Within r²SCAN+rVV10 on r²SCAN geometries, one impact of a neutral 50 eV Ar atom on bare amorphous Al2O3 (incident along the normal, on a line that passes 0.79 Å from O 0.6 Å below the top and 0.88 Å from Al 1.2 Å below the top, slab at 0 K, at the moment of the greatest force on the projectile) (remark: not checked against measurements; one trajectory, not a mean; a learned potential made the glass) is found to have a system potential energy measured from that of the unperturbed target and the free projectile of 21.25 eV.
One impact of a neutral 25 eV Xe atom on initially clean Si(100)-p(2×2) buckled-dimer surface with Cl at a coverage of 10.2 × 10¹⁴ cm⁻² (along the normal, straight-in line passing 1.55 Å from Cl (z = −0.7 Å) and 1.81 Å from Cl (z = −1.9 Å), z from the top, slab at 0 K, when the projectile feels its largest force) was studied in DFT (r2SCAN) (remark: not checked against measurements; one trajectory, not a mean), where its system potential energy measured from that of the unperturbed target and the free projectile equals 4.46 eV.
One impact of a neutral 5 eV H atom on amorphous SiO2 with 4.1 Si-CH3 per nm² (incident along the normal, aimed at a point 0.1 Å from the highest Si atom, on a line that passes 1.28 Å from H 1.7 Å above the top and 1.40 Å from C 0.8 Å above the top, slab at 0 K, at the moment of the greatest force on the projectile) was studied in PBEsol on r²SCAN geometries (remark: not checked against measurements; one trajectory, not a mean; a learned potential made the glass), where its system potential energy measured from that of the unperturbed target and the free projectile equals 3.81 eV.
Within PBEsol on r²SCAN geometries, one impact of a neutral 50 eV Ar atom on bare Al(100) (incident along the normal, aimed at a point 0.1 Å from the highest Al atom, on a line that passes 0.10 Å from Al at the top and 1.90 Å from Al 2.1 Å below the top, slab at 0 K, at the moment of the greatest force on the projectile) (remark: not checked against measurements; one trajectory, not a mean) is found to have a system potential energy measured from that of the unperturbed target and the free projectile of 20.59 eV.